DFT results

compound, space group, system, method, remark, result
monoclinic ZrO2, P21/c, "Mg on Zr's site next to a vacancy of O, charge +1, spin 1/2, on the O site with 3 Zr at a mean 2.09 Å, about C1 symmetry, nucleus: Zr with 7 O at 2.03 to 2.27 Å, 2.21 Å from the atom with the most spin", r²SCAN on HSE06 geometries, this charge is never the stable one, CQ(⁹¹Zr) 20.5 MHz; Voronoi spin population of the atom -0.012 electrons
hafnium zirconium oxide (HfZrO4), Pc, "F(O)-F(O) associate, polar orthorhombic phase, Hf and Zr in alternate (001) planes, charge +1, spin 1/2, on the O site with 1 Hf and 2 Zr at a mean 2.11 Å and the O site with 2 Hf and 1 Zr at a mean 2.11 Å, about C1 symmetry, nucleus: Zr with 7 O at 2.03 to 2.30 Å, 3.47 Å from the atom with the most spin", DD-PBE0 on HSE06 geometries, not checked against measurements; this charge is never the stable one, CQ(⁹¹Zr) 23.3 MHz
zircon-type O4SiZr, -, "F(O)-Va(O) associate, charge -2, spin 1/2, about Cs symmetry, nucleus: Zr with 6 O at 2.11 to 2.33 Å and 1 F at 2.26 Å, 3.38 Å from the atom with the most spin", PBEsol on HSE06 geometries, not checked against measurements, CQ(⁹¹Zr) -29.4 MHz